r2SCAN meta-GGA predicts that LiBa3Cu2Se2SF3(100) in Pmmn has a specific surface energy of 0.5 J/m^2.
r2SCAN meta-GGA predicts that SiS4 in P-4c2 has a magnetic moment of 0.0 Bohr magnetons per atom.
r2SCAN meta-GGA predicts that intermetallic PaPt3 in Pm-3m has a maximum on-site magnetic moment of 0.73 μ_B, a magnetic polarization J of 0.16 T, an absolute spin polarisation at the Fermi level of 85 % and a FM stabilisation energy against the most favourable competing order of 11 meV per magnetic atom.
r²SCAN+rVV10 predicts that TlRe2O8 in P-1 has a shear modulus G of 11 GPa and a Young's modulus of 26 GPa.
r2SCAN meta-GGA predicts that Sr5O(PO4)3 in P63/m has a density ρ of 4.06 g cm⁻³, a decomposition energy (negative if stable) of 23 meV per atom and a cohesion energy of 5.73 eV atom⁻¹.
r²SCAN+U gives Bi4W2TeO15 in C2/c a magnetic moment of 0.0 Bohr magnetons per atom.
HSE06 hybrid DFT gives the barium bismuth niobium oxide Ba2BiNbO6 in R-3 an enthalpy of formation of -2.5 eV atom⁻¹.
a learned potential, on a structure that the potential relaxed and DFT didn't predicts that Zr3Al2Ge3S in Pmmn has an equilibrium volume V_0 from ML force field relaxation only (no DFT relaxation) of 18.03 A^3/atom, a MLFF formation energy E_form of the MLFF-optimised structure without DFT re-optimisation of -0.770 eV atom⁻¹ and a MLIP energy above competing phases (MLIP-relaxed structure, no DFT relaxation) of 100 meV per atom.
r²SCAN+rVV10 predicts that Al6ON5Cl in Cc has a density ρ of 3.00 g cm⁻³, a decomposition energy (negative if stable) of 149 meV per atom and a cohesion energy of 5.66 eV atom⁻¹.
the study of doping limits (r²SCAN+rVV10, against HSE06's band edges) gives litharge (PbO) a p-type doping limit above the VBM of 0.04 eV and an n-type Fermi-level limit below E_C of -0.59 eV.
HSE06 hybrid DFT gives the copper oxide Cu2O3 in R-3c a volume per atom of 9 A^3/atom.
r2SCAN meta-GGA predicts that Al2CO(121) in Pna21 has a specific surface energy of 2.0 J/m^2.